Calculated properties

[LAK on r2SCAN geometries] amorphous gallium zinc oxide with an atomic Ga:Zn ratio of 1:1, O atom (bonded to 3 Ga at 1.83 to 1.92 Å), defect-free, melt-quenched sample 8 (remark: such values missed their lab check; a learned potential made the glass): quadrupole coupling C_Q of ¹⁷O = 4.82 MHz
[r2SCAN with semicore states] amorphous indium gallium oxide with an atomic In:Ga ratio of 1:2, O atom (bonded to 2 In and 1 Ga at 1.83 to 2.18 Å), defect-free, melt-quenched sample 7 (remark: such values missed their lab check; a learned potential made the glass): quadrupole coupling C_Q of ¹⁷O = 5.55 MHz
[HSE06 on r2SCAN geometries] amorphous indium gallium oxide with an atomic In:Ga ratio of 1:5, O atom (bonded to 4 Ga; 2.75 Å from the defect) at an O vacancy (charge +2; the missing O was bonded to 1 In and 2 Ga; nearest metals Ga at 2.2 Å, In at 2.3 Å, Ga at 2.7 Å, Ga at 2.9 Å and Ga at 3.3 Å) (remark: such values missed their lab check; a learned potential made the glass): quadrupole coupling C_Q of ¹⁷O = -4.12 MHz
[DFT-r2SCAN] amorphous gallium zinc oxide with an atomic Ga:Zn ratio of 2:1, O atom (bonded to 3 Ga; 2.52 Å from the defect) at interstitial H (charge -1; as H on metal; nearest metals Zn at 1.7 Å, Ga at 1.7 Å, Ga at 2.8 Å, Ga at 3.0 Å and Ga at 3.4 Å) (remark: such values missed their lab check; a learned potential made the glass; usually not the lowest form at this charge): quadrupole coupling C_Q of ¹⁷O = 4.25 MHz, field-gradient asymmetry η = 0.89
[LAK on r2SCAN geometries] amorphous InGaZnO4 of low density (5.24 g/cm³), O atom (bonded to 1 In, 1 Ga and 1 Zn; 2.25 Å from the defect) at interstitial H (charge +1; as a hydroxyl; nearest metals Ga at 2.4 Å, In at 2.6 Å, Zn at 2.7 Å, Ga at 2.9 Å and Zn at 3.4 Å) (remark: such values missed their lab check; a learned potential made the glass): quadrupole coupling C_Q of ¹⁷O = 4.81 MHz
[DFT-r2SCAN] amorphous multicomponent oxide with In, Ga and Zn cations in a mole ratio of 1:4:1, O atom (bonded to 1 In and 2 Ga; 3.32 Å from the defect) at interstitial H (charge +1; as a hydroxyl; nearest metals Ga at 2.4 Å, Zn at 2.5 Å, Ga at 3.1 Å, Ga at 3.2 Å and Ga at 3.3 Å) (remark: such values missed their lab check; a learned potential made the glass; includes a lasting rearrangement of the glass): quadrupole coupling C_Q of ¹⁷O = 4.91 MHz, field-gradient asymmetry η = 0.09
[r2SCAN with semicore states] amorphous In-Ga oxide (In:Ga = 2:1), O atom (bonded to 3 In and 1 Ga at 2.08 to 2.25 Å), defect-free, quenched sample 3 (remark: such values missed their lab check; a learned potential made the glass): quadrupole coupling C_Q of ¹⁷O = 1.54 MHz
[LAK on r2SCAN geometries] amorphous multicomponent oxide with In, Ga and Zn cations in a mole ratio of 2:3:1, O atom (bonded to 1 In and 2 Ga; 2.86 Å from the defect) at interstitial H (charge -1; as H on metal; nearest metals Ga at 1.9 Å, In at 1.9 Å, Ga at 3.0 Å, Ga at 3.2 Å and Ga at 3.3 Å) (remark: such values missed their lab check; a learned potential made the glass; usually not the lowest form at this charge): quadrupole coupling C_Q of ¹⁷O = 4.60 MHz